DFT results

Ti2VTe6 (C2/m) was studied in r2SCAN+rVV10, where its volume equals 26.8 Å³/atom.
CsAgTe (P-6m2) was studied in r2SCAN+rVV10, where its electron effective mass in the ab plane equals 0.092 m0 and its conduction-band effective mass along c equals 0.48 m0.
Within r2SCAN+rVV10, Rb2MgBr4 (P2_1/m) is found to have a [10−1]-direction electron mass of 0.36 m0 and a conduction-band effective mass normal to that direction of 0.38 m0.
Within r2SCAN meta-GGA, Mg9ZnIn2 (P4/mmm) (remark: metallic, and in good metals electrons carry most of the heat) is found to have a bulk-to-shear modulus ratio of 1.97, a longitudinal sound velocity of 4.79 km s⁻¹, a transverse wave speed c_T of 2.63 km s⁻¹, a v_m of 2.94 km s⁻¹, a θ_D of 315 K and a minimal lattice thermal conductivity (k_min) of 0.73 W/m·K.